Computed values

With r2SCAN+rVV10//rev-vdW-DF2, we obtain for RuCl2(CO)3 adsorbed on Ru/Si-terminated CsCl-type RuSi(110) precovered with 10.3 H per nm² (0.97 nm² cell) (remark: the same calculation in rev-vdW-DF2 missed its lab check on clean surfaces) an adsorption energy (negative if bound) of -2.65 eV and a change in adsorption energy from the clean surface (positive if weaker) of 0.72 eV.
With RPBE//rev-vdW-DF2, we obtain for SiH2I2 on Si-terminated NiSi2(111) with 1.7 preadsorbed PF3 per nm² (supercell area of 1.15 nm²) (remark: the same calculation in rev-vdW-DF2 missed its lab check on clean surfaces; an adsorbed state may be short-lived) an adsorption energy (negative if bound) of 0.26 eV and a change in adsorption energy from the clean surface (positive if weaker) of 0.01 eV.
Calculations on Al(CH3)3 adsorbed on Al-terminated θ-CuAl2(001) precovered with 3.8 (Cp) per nm² (supercell area of 1.83 nm²) with RPBE//rev-vdW-DF2 (remark: the same calculation in rev-vdW-DF2 missed its lab check on clean surfaces; the surface itself rearranges; the search may have missed a lower arrangement of the layer) yield an adsorption energy (negative if bound) of 0.01 eV.
Calculations on O2 adsorbed on hydroxylated tetragonal SrTiO3(001), SrO-terminated, with 3.3 OH bridging two Sr and 3.3 lattice OH per nm² (molecularly adsorbed at 0.83 per nm²) with RPBE-D3//r2SCAN+rVV10 (remark: not checked against measurements; the real surface's reconstruction is left out; the surface is metastable, as it has a lower form) yield an adsorption energy (negative if bound) of -0.10 eV.
Calculations on CH3C(CH2)CH3 adsorbed on Mo(110) precovered with 23.2 B per nm² (1.12 nm² cell) with r2SCAN+rVV10//rev-vdW-DF2 (remark: the same calculation in rev-vdW-DF2 missed its lab check on clean surfaces) yield an adsorption energy (negative if bound) of -1.61 eV and a change in adsorption energy from the clean surface (positive if weaker) of 0.20 eV.
Calculations on α-quartz SiO2(0001) with 9.7 F per nm² and adsorbed O2 (molecularly adsorbed at 0.70 per nm²) with r2SCAN+rVV10 (remark: not checked against measurements) yield an adsorption energy (negative if bound) of -0.13 eV.
Calculations on CH3CHO on Ir(100) with r2SCAN+rVV10//rev-vdW-DF2 (remark: the same calculation in rev-vdW-DF2 missed its lab check; some starts fell apart, so it may be short-lived) yield an adsorption energy (negative if bound) of -1.40 eV and a formation energy (against CH4(g), H2O(g) and H2(g)) of 1.47 eV.
Calculations on SiCl2/Si(111):H, with each top-layer Si bonded to a single H (molecularly adsorbed at 0.87 per nm²) with r2SCAN+rVV10 (remark: not checked against measurements) yield an adsorption energy (negative if bound) of -0.40 eV.
With r2SCAN+rVV10, we obtain for EtOH adsorbed on Pt(111), with a quarter layer of O in fcc hollows (2×2) (coverage 0.94 per nm², intact) (remark: not checked against measurements) an adsorption energy (negative if bound) of -0.88 eV.
With RPBE-D3//r2SCAN+rVV10, we obtain for SiHCl3 adsorbed on 4H-SiC(0001), with one H on each top Si atom (coverage 1.02 per nm², intact) (remark: not checked against measurements) an adsorption energy (negative if bound) of -0.30 eV.
With r2SCAN+rVV10//rev-vdW-DF2, we obtain for atomic I adsorbed on Co/Si-terminated CoSi(100) precovered with 3.4 CO per nm² (1.17 nm² cell) (remark: the same calculation in rev-vdW-DF2 missed its lab check on clean surfaces; the slab's lower magnetic state isn't used) an adsorption energy (negative if bound) of -2.85 eV and a change in adsorption energy from the clean surface (positive if weaker) of -0.06 eV.
Calculations on the WF6 adsorbate on a tetragonal WSi2(112) slab with Si termination and a pre-existing F adlayer of 14.5 atoms nm⁻² (supercell area of 1.24 nm²) with rev-vdW-DF2 (remark: this method missed its lab check on clean surfaces; the surface itself rearranges; the layer rearranges into a lower form than its reference; may include a further rebuilding of the surface) yield an adsorption energy (negative if bound) of -0.38 eV.